H-terminated 4H-SiC(0001) (one H per surface Si atom), butanethiol adsorbed, 0.98 nm² cell, gas at 10 Pa by transition-state theory on r2SCAN+rVV10 (remark: not checked against measurements; on the hexagonally stacked one of this polytype's two terraces) → log10 of the equilibrium fractional coverage by the intact molecule, ignoring reactions (250 °C) -9.6
cubic Y2O3, vacant Y site complexed with substitutional Al on the Y site (Va_Y–Al_Y), in the lowest form on its migration path by HSE (remark: a rival form or path lies close; not checked against measurements) → lowest principal value of the elastic dipole (positive if it expands the crystal) (charge -3, Fermi level at the valence band top) -6.2 eV, middle principal value of the elastic dipole (positive if it expands the crystal) (charge -3, Fermi level at the valence band top) 4.5 eV, highest principal value of the elastic dipole (positive if it expands the crystal) (charge -3, Fermi level at the valence band top) 16.5 eV
gaseous IrF3Cl, name: chlorotrifluoroiridium by ωB97M-V//ωB97X-D3(BJ) → change in the anion's energy on relaxing from the neutral's geometry -0.24 eV
Si, substitutional Ti impurity (Ti_Si), net spin 0 μB at charge 0 and 1 μB at charge -1 by HISS + one-dimensional multiphonon theory with HSE06 coupling (remark: from an extrapolated curve; other routes probably dominate; such values missed their lab check badly, and real capture can be far faster) → direct multiphonon capture cross-section at 300 K (electron capture at charge 0) 6.7e-23 cm²